Calculated properties

scalar-relativistic MP2 run on isolated system of one neutral potassium atom and one neutral antimony atom, b = 0 trajectory on the lowest electronic state found, as a function of relative translational energy (remark: not checked against measurements) finished: distance of closest approach at 1 eV = 2.410 angstrom, distance of closest approach at 3 eV = 2.156 angstrom, distance of closest approach at 10 eV = 1.771 angstrom, distance of closest approach at 30 eV = 1.463 angstrom, distance of closest approach at 100 eV = 1.140 angstrom, distance of closest approach at 300 eV = 0.852 angstrom
PBE0-D3(BJ)//ωB97X-D3(BJ) run on gas-phase dissociation Nb(NtBu) → Nb + NtBu (remark: not checked against measurements) finished: bond dissociation energy at 0 K = 5.09 eV
DFT-PBEsol run on AlN (wurtzite), Zn content 25% and Si content 25% of cation sites, relaxed lattice parameters and positions (zero stress), one Al24Zn12Si12N48 SQS, no configurational averaging (remark: not checked against measurements) finished: a lattice parameter = 3.101 angstrom, lattice parameter c = 5.015 angstrom
r2SCAN+rVV10 run on vacancy of As beside a vacancy of As in free-standing monolayer arsenene (buckled honeycomb) (remark: such values missed their lab check) finished: trap level Et − Ev (2−/−) = 2.66 eV, trap depth Ec − Et (2−/−) = -0.74 eV, (-1/-2) charge transition level relative to the vacuum level = -3.01 eV
r2SCAN ΔSCF on r2SCAN+rVV10 geometries run on amorphous Al2O3 with 7.2 OH per nm², C atom (bonded to 3 H and C; one of 3 alike) of intact adsorbed tBuOH, coverage 0.90 per nm² (remark: one small patch, and a learned potential made the glass; the surface is metastable, as it has a lower form) finished: BE(C 1s) relative to E_vac of the surface prior to adsorption (single-line experimental calibration) = 290.74 eV
ωB97M-V/SMD//B3LYP-D4 with 12 explicit outer waters run on aqueous species Co(C2H3N3)2(H2O)4²⁺, octahedral, quartet, ligand bound by 2 ring N, protonated at ring N ×2; ligand, in any protonation state: 1,2,4-triazole finished: total outer-water charge (IAO) = 0.42 e
B3LYP-D4/C-PCM run on second transition state in the aqueous cleavage of the Si-O bond of Si(CH3)2F-OSiH3 (a cluster model of a low-k organosilicate) by OH⁻, 3 further explicit waters, etchant at 1 mol/L, associative path; at this point: Si-O breaks finished: Si(central)–O(leaving) bond length = 2.326 angstrom, imaginary frequency magnitude = 125 cm-1
transition-state theory on r2SCAN+rVV10 (no better than guessing on published processes) run on native tungsten oxide, modeled as amorphous WO3 with 4.1 OH groups per nm², relative to amorphous SiO2 with 4.1 OH groups per nm², initial uptake of (ethylcyclopentadienyl)(pyrrolyl)ruthenium with no inhibitor, gas-phase precursor at a pressure of 10 Pa (remark: this method missed its lab check on sticking probabilities; first steps on ideal surfaces, not a film's selectivity; one patch of a glass that a learned potential made; the slab has a lower form; this approach missed its lab check on selectivity; uptake on SiO2 is rough) finished: base-10 logarithm of the oxidized-W-to-SiO2 uptake rate ratio at 250 °C = 5.8, base-10 logarithm of the oxidized-W-to-SiO2 uptake rate ratio at 350 °C = 4.9